DFT results

When CaHgSe2 (R-3m) is calculated with WC, the CBM effective mass is 0.08 m_0.
When cubic NaMgIrH₆ (sodium magnesium iridium hydride) (F-43m, cubic) is calculated with TASK, the CBM effective mass is 0.48 m_0.
We ran DFT (PBEsol) on monoclinic Cs₂HgGeS₄ (C2, monoclinic) and found that its CBM effective mass is 0.44 m_0.
We ran DFT (PBEsol) on monoclinic LuBiO₄ (lutetium bismuth oxide) (C2/c, monoclinic) and found that its CBM effective mass is 0.24 m_0.
We ran mBJ on trigonal BaSbAsO₆ (P312, trigonal) and found that its CBM effective mass is 0.62 m_0.
We ran r2SCAN meta-GGA on Sr4PbTe4Se (Cm) (remark: doubtful) and found that its CBM effective mass is 0.21 m_0.
We ran DFT (PBEsol) on NaMgTeI (P3m1) and found that its CBM effective mass is 0.19 m_0.
We ran MGGAC on trigonal Cd₆Zn₂Se₅Te₃ (P3m1, trigonal) and found that its CBM effective mass is 0.17 m_0.